Computed values

1. HfNi5Si (space group P4/mmm): DFT (r2SCAN) optical absorption per unit volume of a small spherical particle in water between 400 and 700 nm 12 μm²/μm³, optical absorption per unit volume of a small spherical particle in water between 700 and 1350 nm 2.5 μm²/μm³
2. YRu₄As₁₂ (space group Im-3, No. 204): DFT (r2SCAN) optical absorption per unit volume of a small spherical particle in water between 400 and 700 nm 6.4 μm²/μm³, optical absorption per unit volume of a small spherical particle in water between 700 and 1350 nm 2.0 μm²/μm³
3. Sr4N2Br (space group R-3m): r²SCAN+rVV10 optical absorption per unit volume of a small spherical particle in water between 400 and 700 nm 7.7 μm²/μm³, optical absorption per unit volume of a small spherical particle in water between 700 and 1350 nm 1.5 μm²/μm³
4. Ca₂Al₃Sn (space group R-3m, No. 166): DFT (r2SCAN) optical absorption per unit volume of a small spherical particle in water between 400 and 700 nm 15 μm²/μm³, optical absorption per unit volume of a small spherical particle in water between 700 and 1350 nm 4.4 μm²/μm³